{"compound": "TiSSe", "space_group": "P3m1, trigonal", "system": "free-standing 2D crystal, 2L", "method": "PBE+D3(BJ)", "density of states within about 0.2 eV of the Fermi energy [states/eV per atom]": 0.246}
{"compound": "3R-tantalum carbosulfide", "system": "free-standing 2D crystal, layer number N = 1", "method": "PBE+D3(BJ)", "density of states within about 0.2 eV of the Fermi energy [states/eV per atom]": 0.266}
{"compound": "Nb", "system": "(001) film, about 10 Å thick", "method": "PW91", "density of states within about 0.2 eV of the Fermi energy [states/eV per atom]": 1.037}
{"compound": "TiVO4", "space_group": "I-4m2, tetragonal", "system": "(100) surface, 7.5 Å thick layer", "method": "PBEsol", "density of states within about 0.2 eV of the Fermi energy [states/eV per atom]": 0.400, "electron spin polarization in an energy window around EF [%]": 66.44, "highest spin moment of any atom [μ_B]": 0.975}
{"compound": "B11 TiAg", "space_group": "P4/nmm", "system": "(100) surface, 8.6 Å film", "method": "PBEsol", "remark": "doubtful", "density of states within about 0.2 eV of the Fermi energy [states/eV per atom]": 0.854}
{"compound": "CdI2-type ferrous bromide", "method": "rev-vdW-DF2", "density of states within about 0.2 eV of the Fermi energy [states/eV per atom]": 0.955, "average electron speed at the Fermi level [10⁵ m/s]": 1.203, "electron spin polarization in an energy window around EF [%]": -100, "highest spin moment of any atom [μ_B]": 3.452, "experiment": "ordered moment 4.2 μB (for Fe, 4.2 K)"}
{"compound": "NbSe2", "space_group": "P63/mmc", "system": "sheet, 3 layers", "method": "optB88-vdW", "density of states within about 0.2 eV of the Fermi energy [states/eV per atom]": 0.930}
{"compound": "Cu2ZrP2", "space_group": "P-3m1, trigonal", "system": "(0001) surface, 18.3 Å thick layer", "method": "LDA", "density of states within about 0.2 eV of the Fermi energy [states/eV per atom]": 0.167}